Compound, Symmetry, System, Functional, Result, lab value
1T-TaSe2, -, -, r2SCAN+rVV10, mass per unit volume 8.482 g/cc; average nearest-neighbor distance 2.593 Å; a-axis length 3.486 Å; c 6.306 Å; average distance from the Ta site to its 6 nearest neighbors 2.593 Å, "density 8.569 g/cm³ (1T), a = 3.477, c = 6.272 Å (1T)"
orthorhombic intermetallic TiIn, No. 51, in the TiAl lattice, PBEsol, density of states within about 0.2 eV of the Fermi energy 0.932 states/eV per atom; average vF 2.361 10⁵ m/s, -